First-principles data

Task: estimate the r2SCAN result for platinum in an interstitial position in zinc-blende BP (space group F4̄3m, cubic) (remark: the spin is unsure; a lower state may be missing).
Answer: unpaired electrons (charge +2) 0.0, unpaired electrons (charge +1) 1, unpaired electrons (charge 0) 0.0 and local moment on the Pt atom (charge +1, in its PAW sphere) 0.10 μB

Q: What does r2SCAN give for Ba on Hf's site in HfZrO4 (space group P21) (an ordered alloy)?
A: The unpaired electrons (charge 0) is 0.0, the unpaired electrons (charge -1) is 1 and the unpaired electrons (charge -2) is 0.0.

Task: estimate the r2SCAN+rVV10 result for platinum replacing germanium in orthorhombic GeSe (remark: the spin is unsure).
Answer: unpaired electrons (charge 0) 0.0, unpaired electrons (charge -2) 0.0, unpaired electrons (charge -3) 1 and local moment on the Pt atom (charge -3, in its PAW sphere) 0.27 μB

Task: estimate the r2SCAN result for Re on Al's site in Al7BN8 (space group Cm) (an ordered alloy, on the 4b site with 4 N neighbours at a mean 1.90 Å) (remark: the spin is unsure).
Answer: unpaired electrons (charge +4) 0.0, unpaired electrons (charge +3) 1, unpaired electrons (charge +2) 2, unpaired electrons (charge +1) 1, unpaired electrons (charge -1) 3 and local moment on the Re atom (charge +3, in its PAW sphere) 0.74 μB

Q: What does r2SCAN give for strontium replacing boron in BN (space group F4̄3m, cubic) (remark: the spin is unsure)?
A: The unpaired electrons (charge 0) is 1 and the unpaired electrons (charge -1) is 0.0.

Task: estimate the r2SCAN result for interstitial Ti in luzonite Ga3AlAs4 (space group P-43m) (an ordered alloy) (remark: the spin is unsure; a lower state may be missing).
Answer: unpaired electrons (charge +2) 2, unpaired electrons (charge +1) 3, local moment on the Ti atom (charge +2, in its PAW sphere) 1.41 μB and local moment on the Ti atom (charge +1, in its PAW sphere) 1.78 μB

Q: What does r2SCAN give for Zn on Si's site in Si2CN4 (space group Aea2)?
A: The unpaired electrons (charge -1) is 1 and the unpaired electrons (charge -2) is 0.0.

Q: What does r2SCAN+rVV10 give for bismuth replacing molybdenum in 3R-MoS₂ (space group R3m, rhombohedral)?
A: The unpaired electrons (charge 0) is 1, the unpaired electrons (charge -1) is 0.0, the unpaired electrons (charge -2) is 1, the local moment on the Bi atom (charge 0, in its PAW sphere) is 0.00 μB and the local moment on the Bi atom (charge -2, in its PAW sphere) is 0.01 μB.